First-principles data

[r²SCAN] SrPbF6 [R-3]: E_f = -2.92 eV/atom
[r2SCAN+rVV10] Nb2O3I2Br2 [C2]: E_f = -1.76 eV/atom
[GGA-PBEsol] BeHfSi [P63/mmc, #194]: E_f = -0.70 eV/atom
[r²SCAN] ordered Ba0.5Ca0.5TiO3 [R3, #146]: E_f = -3.39 eV/atom
[r2SCAN+D4] SbO2H [Cmc21, #36]: E_f = -1.12 eV/atom
[r²SCAN] NbCr4N5 [P-6m2, #187]: E_f = -0.91 eV/atom
[r2SCAN+rVV10] Sr4Ga3GeN2 [Pm]: E_f = -0.75 eV/atom
[r²SCAN] antiperovskite ZnMn3N [Pm-3m, #221]: E_f = -0.38 eV/atom
[r²SCAN] perovskite cadmium metastannate: E_f = -1.64 eV/atom
[r²SCAN] CoYH3 [Pm-3m, #221]: E_f = -0.44 eV/atom
[PBE0] Nb3K3RbSbO12 [Cm, #8]: E_f = -2.33 eV/atom
[r²SCAN] Hg4Pt5 [I4/mmm, #139]: E_f = 0.03 eV/atom
[r2SCAN+D4] ScGe2F7 [C2, #5]: E_f = -3.02 eV/atom
[r2SCANh] NaPSe2 [Pm]: E_f = -0.56 eV/atom
[r2SCAN+rVV10] Ti2O5C2N2 [C2/m, #12]: E_f = -1.29 eV/atom
[r2SCAN+rVV10] Ba2P7I [P21/m, #11]: E_f = -0.88 eV/atom